DFT results

crystal	space group	functional	density of states within about 0.2 eV of the Fermi energy [states/eV per atom]	arithmetic mean of the Voigt and Reuss shear moduli [GPa]	Young's modulus (Voigt–Reuss–Hill average) [GPa]	relative energy (diamond lattice taken as zero) [meV atom⁻¹]	expt.
cubic Ge	Ia-3	DFT-PBE	0.197	37.37	92.34	135.7	Ge (Fd-3m): shear modulus = 52 GPa (300 K), Young's modulus = 133 GPa (polycrystal, 298 K)